First-principles data

revPBE+D3(BJ) predicts that a 2D slab of carbon (C) has a work function of 4.3 eV.

DFT-PBEsol gives a 2D slab of CuSnO2 (strained +2.25% along both in-plane axes) (remark: doubtful) a work function of 5.3 eV.

RPBE gives a 2D slab of iron(II) iodide (FeI2) (strained +1.2% along both in-plane axes) a work function of 4.8 eV.

DFT-PBEsol predicts that a 2D slab of HfNbMoS6 has a work function of 5.5 eV.

DFT-HSE06 gives a 2D slab of SnSeTe (remark: doubtful: this k-mesh is coarse for a metal) a work function of 5.3 eV.

DFT-PBE gives a 2D slab of TaWS4 a work function of 5.8 eV.

optB86b-vdW predicts that a 2D slab of PdTaNbS6 (strained +2% along both in-plane axes) has a work function of 5.7 eV.

DFT-PBE gives a sheet of TaPtS4 (+3% biaxial strain in its plane) a work function of 5.3 eV.